Simulation summary

| Crystal | System | Theory | Result |
|---|---|---|---|
| gaseous CHF2CH2 | name: 2,2-difluoroethyl radical | ωB97M-V//ωB97X-D3(BJ) | contribution of carbon 2p atomic orbitals to the molecular orbital that loses an electron on vertical ionization 88 %; contribution of fluorine 2p atomic orbitals to the molecular orbital that loses an electron on vertical ionization 7 %; RMS radius of the orbital vacated by vertical ionization 1.3 angstrom |
| gaseous SiF3(OSiMe3) | name: trifluoro(trimethylsiloxy)silane | ωB97M-V//ωB97X-D3(BJ) | contribution of carbon 2p atomic orbitals to the molecular orbital that loses an electron on vertical ionization 60 %; contribution of oxygen 2p atomic orbitals to the molecular orbital that loses an electron on vertical ionization 14 %; contribution of silicon 3p atomic orbitals to the molecular orbital that loses an electron on vertical ionization 12 %; contribution of hydrogen 1s atomic orbitals to the molecular orbital that loses an electron on vertical ionization 7 %; RMS radius of the orbital vacated by vertical ionization 1.9 angstrom |